Simulation summary

## rhombohedral MnNiF<sub>6</sub> [No. 148], Mg-on-Mn substitution, 1 out of 4
optB88-vdW results
energy of substitution: -0.28 eV

## MgY2Ag [Fm-3m], Au substituting for Ag, 1 in 8
HSE06 results
energy of substitution: -1.12 eV

## tetragonal YRhInGa<sub>4</sub> [No. 123], Cu-on-Ga substitution, 1 out of 16
HSE06 results
energy of substitution: 0.57 eV

## hexagonal V<sub>3</sub>S<sub>4</sub> [No. 176], I-on-S substitution (4-fold site), 1 out of 16
HSE06 results
remark: doubtful: the cell isn't fully relaxed
energy of substitution: 1.44 eV

## Hg10SSeTe8 [P1], Te-site Bi (site 7 of 8), on 1 of 16 sublattice sites
TM results
remark: doubtful: it includes the strain energy of another functional's geometry
energy of substitution: 1.12 eV

## monoclinic ZnSbI [No. 15], In-on-Zn substitution, 1 out of 10
MS-B86bl results
remark: doubtful: it includes the strain energy of another functional's geometry
energy of substitution: 0.83 eV

## 6H-BaRuO3 [P63/mmc], La substituting for Ba (site 1 of 2), 1 in 6
MACE-MPA-0 (machine-learned potential) results
energy of substitution: -1.74 eV

## CaGeO3 perovskite [Pnma], Pd substituting for Ca, 1 in 8
HSE06 results
energy of substitution: 7.51 eV

## trigonal Hf<sub>4</sub>ZrS<sub>8</sub>Te<sub>2</sub> [No. 156], As-on-S substitution (site 2 of 8), 1 out of 24
rVV10 results
energy of substitution: 2.82 eV

## layered perovskite Sr2RuO4 [I4/mmm], Y substituting for Sr, 1 in 10
PBEsol results
energy of substitution: -1.27 eV

## tetragonal BaMgAu<sub>2</sub>Ga [No. 119], Cd-on-Au substitution, 1 out of 10
AM05 results
remark: doubtful: it includes the strain energy of another functional's geometry
energy of substitution: 0.87 eV

## cubic TiWMn<sub>4</sub> [No. 216], Mg-on-Ti substitution, 1 out of 4
HSE06 results
energy of substitution: 1.55 eV

## CuAl2-type AgIn<sub>2</sub>, As-on-In substitution, 1 out of 16
PBEsol results
energy of substitution: 0.29 eV

## MoAl5 [R-3c], Hg substituting for Al (next to 9 Al and 3 Mo), 1 in 40
HSE06 results
energy of substitution: 1.13 eV

## orthorhombic Na<sub>2</sub>PSe<sub>3</sub> [No. 64], Si-on-P substitution, 1 out of 4
r²SCAN results
energy of substitution: 0.28 eV

## orthorhombic CaLaCuSe<sub>2</sub>Te [No. 63], Zn-on-Cu substitution, 1 out of 6
PET-OMAD-S (machine-learned potential) results
energy of substitution: 0.10 eV

## tetragonal SrTiO<sub>3</sub>, H-on-O substitution (6-fold site), 1 out of 24
r2SCAN+D3(BJ) results
remark: doubtful: it includes the strain energy of another functional's geometry
energy of substitution: 4.41 eV

## tetragonal ZrNi<sub>4</sub>P<sub>2</sub> [No. 136], Hf-on-Zr substitution, 1 out of 4
PBEsol results
energy of substitution: 0.32 eV

## scheelite-type HfGeO<sub>4</sub>, As-on-O substitution, 1 out of 16
BEEF-vdW results
energy of substitution: 7.47 eV

## tetragonal TiPd<sub>2</sub> [No. 139], Li-on-Pd substitution, 1 out of 18
MACE-MPA-0 (machine-learned potential) results
energy of substitution: 0.49 eV

## trigonal Mg<sub>4</sub>Zn<sub>4</sub>S<sub>5</sub>Se<sub>3</sub> [No. 156], Cu-on-Zn substitution (site 4 of 4), 1 out of 12
PBEsol results
energy of substitution: 1.60 eV

## β-GaSe [No. 194], C-on-Se substitution, 1 out of 16
SevenNet-l3i5+D3(BJ) (machine-learned potential) results
energy of substitution: 4.18 eV

## β-MoGe<sub>2</sub> [No. 139], Re-on-Ge substitution, 1 out of 18
MS2 results
remark: doubtful: it includes the strain energy of another functional's geometry
energy of substitution: 3.15 eV

## tetragonal Zr<sub>5</sub>TaGe<sub>4</sub> [No. 83], Si-on-Ge substitution, 1 out of 12
r²SCAN results
energy of substitution: -0.15 eV